1T-TiTe2 in P-3m1 / PBE+D3(BJ) / density of states within about 0.2 eV of the Fermi energy: 0.474 states/eV per atom / avg. Fermi velocity vF: 4.568 10⁵ m/s